1. low-density non-crystalline InGaZnO4 (mass density 4.75 g/cm³), O atom (bonded to 1 In, 1 Ga and 1 Zn; 3.42 Å from the defect) at an O vacancy holding one H (charge +1; as H on metal; the missing O was bonded to 2 In, 1 Ga and 1 Zn; nearest metals Ga at 2.0 Å, In at 2.0 Å, In at 2.5 Å, Zn at 2.8 Å and Zn at 3.5 Å): HSE06 on r2SCAN geometries (remark: such values missed their lab check; a learned potential made the glass) ¹⁷O quadrupolar coupling constant C_Q 5.79 MHz